Calculated properties

Calculations on orthorhombic InGa2P3 (Cmc2_1) (+1% uniaxial strain along [100]) with GFN1-xTB (tight binding) yield an energy relative to the unstrained cell of 0.708 meV/atom and a uniaxial stress, positive in tension of 0.967 GPa.